[r2SCAN] monoclinic ZrO2 (space group P21/c), Sn on Zr's site, net spin 1 μB at charge -1 and 0 μB at charge -2 (remark: one charge is never the lowest (negative U); the host also self-traps holes; such barriers missed their lab check, and real ones can be far lower): classical barrier for hole capture at charge state -2 (configuration-coordinate diagram) = 1.61 eV, Marcus barrier for valence-band hole capture by the -2 charge state = 1.68 eV
[HISS] wurtzite AlN (space group P63mc), Ge on Al's site next to a vacancy of N, net spin 1 μB at charge +1 and 0 μB at charge 0 (remark: such barriers missed their lab check, and real ones can be far lower): classical barrier to electron trapping by the defect in charge state +1, from configuration-coordinate curves = 0.94 eV, Marcus activation energy for electron capture by the defect in charge state +1 = 0.90 eV
[r2SCAN] ZnO, platinum substituting for zinc (Pt_Zn), spin state with total moment 2 μB for defect charge +2 and 1 μB for defect charge +1 (remark: the spin is unsure; the carrier changes its orbital on the way; such barriers missed their lab check, and real ones can be far lower): classical barrier for hole capture at charge state +1 (configuration-coordinate diagram) = 0.18 eV
[DD-r2SCAN] InGaZnO4 (space group P2/m), nitrogen substituting for oxygen neighboring a zinc antisite on the gallium site (N_O–Zn_Ga), cations ordered, O site, first shell of 1 Ga + 3 In with mean distance 2.15 Å, m_tot = 1 μB at q = +3 and 2 μB at q = +2, metastable (not lowest-energy) state at q = +2 (remark: it has rearranged away from the named sites; an unsure charge correction; such barriers missed their lab check, and real ones can be far lower): classical barrier for hole capture at charge state +2 (configuration-coordinate diagram) = 1.15 eV
[DD-r2SCAN] tetragonal SrTiO3 (space group I4/mcm), Ni on Ti's site, net spin 1 μB at charge -1 and 2 μB at charge -2 (remark: one charge is never the lowest (negative U); the carrier changes its orbital on the way; depends on the cell's size; may include a distortion of the host itself; such barriers missed their lab check, and real ones can be far lower): classical barrier to electron trapping by the defect in charge state -1, from configuration-coordinate curves = 0.44 eV, Marcus activation energy for electron capture by the defect in charge state -1 = 0.57 eV, Marcus barrier for valence-band hole capture by the -2 charge state = 0.01 eV
[r2SCAN] bixbyite In2O3, nitrogen substituting for oxygen neighboring an indium monovacancy (N_O–V_In), In site with 6 O ligands, mean bond length 2.19 Å, net spin moment 1 μB when the charge is +1 and 2 μB when it is 0, metastable geometry at charge +1 (remark: one charge is never the lowest (negative U); from an extrapolated curve; such barriers missed their lab check, and real ones can be far lower): classical barrier to electron trapping by the defect in charge state +1, from configuration-coordinate curves = 0.11 eV, Marcus activation energy for electron capture by the defect in charge state +1 = 0.07 eV
[DD-r2SCAN] beta-Si3N4 (space group P63/m), aluminum substituting for silicon neighboring a nitrogen monovacancy (Al_Si–V_N), N site, CN = 3 (Si), d_avg = 1.73 Å, M = 0 μB (q = +2), 1 μB (q = +1) (remark: one charge is never the lowest (negative U); from an extrapolated curve; such barriers missed their lab check, and real ones can be far lower): classical barrier to electron trapping by the defect in charge state +2, from configuration-coordinate curves = 0.99 eV
[HSE06] rutile (TiO2), palladium substituting for titanium (Pd_Ti), spin state with total moment 2 μB for defect charge +2 and 1 μB for defect charge +1 (remark: the same atoms are lower as another defect; depends on the cell's size; the host also self-traps holes; from an extrapolated curve; such barriers missed their lab check, and real ones can be far lower): classical barrier for hole capture at charge state +1 (configuration-coordinate diagram) = 0.11 eV, Marcus barrier for valence-band hole capture by the +1 charge state = 0.11 eV
[r2SCAN] quartz (SiO2) (space group P3221), phosphorus substituting for silicon neighboring tin substituting for silicon (P_Si–Sn_Si), spin state with total moment 0 μB for defect charge +1 and 1 μB for defect charge 0 (remark: one vibration describes it poorly; such barriers missed their lab check, and real ones can be far lower): classical barrier for hole capture at charge state 0 (configuration-coordinate diagram) = 0.84 eV, Marcus barrier for valence-band hole capture by the 0 charge state = 0.59 eV
[HSE06] β-Ga2O3, lithium substituting for gallium neighboring an interstitial hydrogen atom (Li_Ga–H_i), Ga site, CN = 4 (O), d_avg = 1.84 Å, M = 1 μB (q = 0), 0 μB (q = -1) (remark: the carrier changes its orbital on the way; such barriers missed their lab check, and real ones can be far lower): classical barrier to electron trapping by the defect in charge state 0, from configuration-coordinate curves = 0.36 eV, Marcus activation energy for electron capture by the defect in charge state 0 = 0.58 eV
[r2SCAN] cubic BN, manganese substituting for boron (Mn_B), spin state with total moment 4 μB for defect charge 0 and 5 μB for defect charge -1 (remark: such barriers missed their lab check, and real ones can be far lower): classical barrier to electron trapping by the defect in charge state 0, from configuration-coordinate curves = 1.45 eV, Marcus activation energy for electron capture by the defect in charge state 0 = 1.73 eV, Marcus barrier for valence-band hole capture by the -1 charge state = 2.04 eV
[r2SCAN] 3C-SiC (space group F-43m), interstitial N, net spin 1 μB at charge +2 and 0 μB at charge +1 (remark: the spin is unsure; a lower electronic state was found; such barriers missed their lab check, and real ones can be far lower): classical barrier to electron trapping by the defect in charge state +2, from configuration-coordinate curves = 0.85 eV, Marcus activation energy for electron capture by the defect in charge state +2 = 0.79 eV, classical barrier for hole capture at charge state +1 (configuration-coordinate diagram) = 0.05 eV, Marcus barrier for valence-band hole capture by the +1 charge state = 0.05 eV
[HSE06] ordered Hf0.5Zr0.5O2 (space group Pc), oxygen self-interstitial (O_i), net magnetization 0 μB (q = +2), 1 μB (q = +1), metastable geometry for q = +1 (remark: one charge is never the lowest (negative U); the carrier changes its orbital on the way; the host also self-traps holes; such barriers missed their lab check, and real ones can be far lower): classical barrier for hole capture at charge state +1 (configuration-coordinate diagram) = 0.21 eV
[HSE06] Ge, substitutional carbon neighboring substitutional nitrogen (C_Ge–N_Ge), spin state with total moment 1 μB for defect charge 0 and 0 μB for defect charge -1 (remark: such barriers missed their lab check, and real ones can be far lower): classical barrier to electron trapping by the defect in charge state 0, from configuration-coordinate curves = 0.33 eV, Marcus activation energy for electron capture by the defect in charge state 0 = 0.21 eV, Marcus barrier for valence-band hole capture by the -1 charge state = 0.11 eV
[r2SCAN] Si, substitutional sulfur neighboring substitutional selenium (S_Si–Se_Si), spin state with total moment 1 μB for defect charge +1 and 0 μB for defect charge 0 (remark: depends on the cell's size; from an extrapolated curve; such barriers missed their lab check, and real ones can be far lower): classical barrier to electron trapping by the defect in charge state +1, from configuration-coordinate curves = 0.26 eV
[r2SCAN] cubic Y2O3, tin substituting for yttrium (Sn_Y), Y site, CN = 6 (O), d_avg = 2.28 Å, M = 1 μB (q = -2), 0 μB (q = -3) (remark: one charge is never the lowest (negative U); such barriers missed their lab check, and real ones can be far lower): classical barrier to electron trapping by the defect in charge state -2, from configuration-coordinate curves = 0.16 eV, Marcus activation energy for electron capture by the defect in charge state -2 = 0.16 eV
[HSE06] GaP, niobium substituting for gallium (Nb_Ga), spin state with total moment 2 μB for defect charge 0 and 1 μB for defect charge -1 (remark: the spin is unsure; from an extrapolated curve; such barriers missed their lab check, and real ones can be far lower): classical barrier to electron trapping by the defect in charge state 0, from configuration-coordinate curves = 0.00 eV
[HISS] ZrSiO4 (space group I41/amd), silicon monovacancy (V_Si), net magnetization 0 μB (q = -2), 1 μB (q = -3), metastable geometry for q = -2 (remark: one charge is never the lowest (negative U); a lower electronic state was found; one vibration describes it poorly; the carrier moves to other atoms on the way, and a lower barrier may exist; such barriers missed their lab check, and real ones can be far lower): classical barrier to electron trapping by the defect in charge state -2, from configuration-coordinate curves = 0.03 eV, Marcus activation energy for electron capture by the defect in charge state -2 = 0.03 eV
[HISS] zinc-blende GaAs (space group F-43m), B on Ga's site next to a vacancy of As, net spin 0 μB at charge +3 and 1 μB at charge +2 (remark: one charge is never the lowest (negative U); such barriers missed their lab check, and real ones can be far lower): classical barrier for hole capture at charge state +2 (configuration-coordinate diagram) = 0.00 eV
[DD-r2SCAN] zinc-blende ZnS (space group F-43m), vanadium substituting for zinc, spin state with total moment 2 μB for defect charge +1 and 3 μB for defect charge 0 (remark: from an extrapolated curve; such barriers missed their lab check, and real ones can be far lower): classical barrier to electron trapping by the defect in charge state +1, from configuration-coordinate curves = 1.20 eV
[HISS] α-Al2O3 (space group R-3c), vacancy of O next to a vacancy of O, net spin 1 μB at charge +1 and 0 μB at charge 0 (remark: such barriers missed their lab check, and real ones can be far lower): classical barrier to electron trapping by the defect in charge state +1, from configuration-coordinate curves = 2.33 eV, Marcus activation energy for electron capture by the defect in charge state +1 = 1.99 eV
[HISS] cubic BAs, interstitial hydrogen atom (H_i), net magnetization 1 μB (q = 0), 0 μB (q = -1), metastable geometry for q = 0 (remark: from an extrapolated curve; such barriers missed their lab check, and real ones can be far lower): classical barrier to electron trapping by the defect in charge state 0, from configuration-coordinate curves = 0.91 eV
[DD-r2SCAN] MgO, niobium substituting for magnesium (Nb_Mg), spin state with total moment 0 μB for defect charge +3 and 1 μB for defect charge +2 (remark: the carrier changes its orbital on the way; such barriers missed their lab check, and real ones can be far lower): classical barrier for hole capture at charge state +2 (configuration-coordinate diagram) = 0.96 eV, Marcus barrier for valence-band hole capture by the +2 charge state = 0.88 eV
[r2SCAN] monoclinic HfO2, niobium substituting for hafnium neighboring an interstitial hydrogen atom (Nb_Hf–H_i), net magnetization 0 μB (q = +2), 1 μB (q = +1), metastable geometry for q = +1 (remark: the pair isn't bound at some charges; the host also self-traps holes; such barriers missed their lab check, and real ones can be far lower): classical barrier for hole capture at charge state +1 (configuration-coordinate diagram) = 1.44 eV, Marcus barrier for valence-band hole capture by the +1 charge state = 1.34 eV